Simulation summary

crystal & symmetry & theory & remark & formation energy per atom [eV per atom] \\
\hline
C$_2$SiV & Pm & PET-OMat-S (machine-learned potential) & - & -0.1 \\
AsGaInSb & Pmm2 & GGA-PBE & - & -0.2 \\
Al$_7$Er$_4$V$_4$ & I4/mmm & GGA-PBE & - & -0.2 \\
Ca2Tl3VO6 & Fddd & PBE+U & - & -2.1 \\
SnGe3Te4 & Pm & GGA-PBEsol & - & -0.1 \\
MoTa & R$\bar{3}$m & GGA-PBEsol & - & 0.2 \\
Co$_2$Ta & Fd$\bar{3}$m & GGA-PBE & doubtful: it includes the strain energy of another functional's geometry & -0.2 \\
CCr$_2$MoN$_3$Ta & P3m1 & GGA-PBEsol & doubtful: it includes the strain energy of another functional's geometry & -0.6 \\
CuIr & C2/m & PW91 & doubtful: it includes the strain energy of another functional's geometry & 0.5 \\
olivine GeMgMnO$_4$ & - & PBE+U & - & -2.4 \\
ordered WS$_{1.25}$Se$_{0.75}$ & P3m1 & PBE+D3(BJ) & - & -0.8 \\
CaFe$_2$Se$_4$ & I4$_1$/amd & GGA-PBE & - & -0.5 \\
NbS$_3$SeW & P3m1 & LDA & doubtful: it includes the strain energy of another functional's geometry & -1.1 \\
Zr4AlN3 & P63/mmc & PET-MAD-S 1.6 (machine-learned potential) & - & -1.6 \\
Co$_2$NiPt & Cmmm & GGA-PBE & - & 0.0 \\
Al$_2$CoPt$_2$Ti & Amm2 & r²SCAN & doubtful: it includes the strain energy of another functional's geometry & -0.8 \\